Crystal & Symmetry & Theory & Remark & Energy of formation [eV per atom] & lab value \\
\hline
Pb2TiTaO6 & P4/mmm & PW91 & doubtful: it includes the strain energy of another functional's geometry & -2.32 & - \\
AuAgSn$_{2}$ & P$\bar{6}$m2, hexagonal & DFT (LDA) & doubtful: it includes the strain energy of another functional's geometry & -0.08 & - \\
YIn$_{2}$GaO$_{6}$ & R3, rhombohedral & DFT-PBE & - & -2.06 & - \\
TaHf$_{5}$CN$_{5}$ & P3m1, trigonal & DFT (LDA) & doubtful: it includes the strain energy of another functional's geometry & -1.87 & - \\
ordered Ga$_{0.5}$Al$_{0.5}$P$_{0.75}$As$_{0.25}$ & R3m, rhombohedral & MACE-MPA-0 (machine-learned potential) & - & -0.50 & - \\
Ba$_{2}$NaReO$_{6}$ & Fm$\bar{3}$m, cubic & DFT-PBEsol & - & -2.39 & - \\
LaYTaNbO$_{8}$ & P2, monoclinic & MACE-MPA-0 (machine-learned potential) & - & -3.34 & - \\
InGaAlP$_{3}$ & Cm, monoclinic & DFT-PBE & - & -0.42 & - \\
Eu$_{5}$Ir$_{3}$Pb$_{2}$ & I2$_{1}$3, cubic & PBE+U & - & -0.31 & - \\
Y$_{2}$Pt$_{2}$BiSb & R3m, rhombohedral & DFT-PBE & - & -1.13 & - \\
carborundum (SiC) & P3m1, trigonal & rVV10 & - & 0.52 & SiC (cubic, beta, F-43m): formation enthalpy = -65.3 kJ/mol (298.15 K) \\
InGa$_{2}$N$_{2}$As & I$\bar{4}$m2, tetragonal & DFT-PBE & - & -0.02 & - \\
Ag$_{2}$ZrWS$_{6}$ & R3, rhombohedral & MACE-MPA-0 (machine-learned potential) & - & -0.49 & - \\
HfPdS4 & P2/m & rev-vdW-DF2 & - & -1.02 & - \\
ordered GaTe$_{0.25}$Se$_{0.375}$S$_{0.375}$ & Cm, monoclinic & PBEsol+D3(BJ) & doubtful: it includes the strain energy of another functional's geometry & -0.50 & - \\
ordered Sn$_{0.4}$Ge$_{0.6}$Te & C2/m, monoclinic & rev-vdW-DF2 & - & -0.20 & - \\
La$_{3}$Zn & Pm$\bar{3}$m, cubic & DFT-PBEsol & - & -0.07 & - \\
SnNiTe$_{2}$ & R$\bar{3}$m, rhombohedral & PET-OMat-S (machine-learned potential) & - & -0.13 & - \\
Ga$_{5}$Sb$_{3}$Bi$_{2}$ & R3m, rhombohedral & DFT-PBE & - & -0.08 & - \\
Cr2Al4O9 & Pbam & PBE+U & - & -2.88 & - \\
Mn2Zn2Nb2O9 & P-3c1 & PBE+U & - & -2.44 & - \\
ordered Ge$_{1.5}$Si$_{1.5}$N$_{4}$ & P$\bar{6}$, hexagonal & SevenNet-0 (machine-learned potential) & - & -0.62 & - \\
ErPrFe$_{2}$Ge$_{4}$ & Immm, orthorhombic & DFT-PBE & - & -0.51 & - \\
ZrSi$_{3}$O$_{8}$ & P3m1, trigonal & DFT-PBE & - & -2.85 & - \\
CuPt-ordered Ga2AsSb & R3m & DFT-PBEsol & - & -0.18 & - \\
ordered W$_{0.75}$Mo$_{0.25}$S$_{0.25}$Se$_{1.75}$ & P3m1, trigonal & PET-OMat-S (machine-learned potential) & doubtful: it includes the strain energy of another functional's geometry & -0.59 & - \\
Ga4AlAs5 & Imm2 & PBE+D3 & doubtful: it includes the strain energy of another functional's geometry & -0.37 & - \\
ordered Zr$_{0.25}$Ti$_{0.75}$Si & Pmmm, orthorhombic & DFT-PBE & doubtful: it includes the strain energy of another functional's geometry & -0.52 & - \\
ZrSe2 & I41/amd & rVV10 & - & -1.17 & - \\
In$_{2}$AlGaN$_{3}$As & Cm, monoclinic & PET-OMat-S (machine-learned potential) & - & -0.21 & - \\
YScN2 & P4/mmm & DFT (LDA) & - & -2.11 & - \\
ordered Sn$_{0.5}$Ge$_{0.5}$O & Cm, monoclinic & DFT (LDA) & doubtful: it includes the strain energy of another functional's geometry & -1.33 & - \\